Crystal & Space group & Method & Remark & Formation energy referenced to the R-3m phases of Sn2GeSi and Sn2GePb [meV/atom] \\
\hline
monoclinic Sn4Ge2PbSi & Cm, monoclinic & DFT (LDA) & doubtful: it includes the strain energy of another functional's geometry & -0.186 \\